Task: estimate the rev-vdW-DF2 result for Ru(tmm)(CO)3 adsorbed on Ru(10-15) precovered with 8.9 CO per nm² (1.69 nm² cell, tmm: trimethylenemethane) (remark: an adsorbed state may be short-lived).
Answer: shortest Ru(adsorbate)–Ru(surface) bond length 2.75 Å, shortest interfacial C–Ru bond, adsorbate C to surface Ru 2.10 Å, shortest interfacial O–Ru bond, adsorbate O to surface Ru 2.17 Å, maximum Ru–C bond distance in the adsorbate 2.23 Å, length of the longest C-C bond within the adsorbed species 1.46 Å and maximum C–O bond distance in the adsorbate 1.23 Å